Ni4GeSi3 [P21/m, monoclinic], Ge–Si exchange defect, charge: 0
functional: r2SCAN
formation energy of a close antisite pair: -0.03 eV

Ti5NbO12(110) slab [C2/m, monoclinic], terminated by O over O and 2 Ti
functional: r2SCAN
surface energy σ: 1.25 J m⁻²

CuAlTe0.208S1.792 [I-42d, tetragonal], randomly substituted solid solution
functional: HSE06
computed SOC-corrected band gap: 2.78 eV

MgPtSe2 [Immm]
functional: r²SCAN+rVV10
energy cost of exfoliation per unit area (ΔE_exf): 20.9 meV/Å²
energy of exfoliation: 83 meV/atom
monolayer work function: 5.38 eV
geometric thickness of one layer (without vdW radii): 3.35 Å
interlayer d-spacing of the bulk: 5.72 Å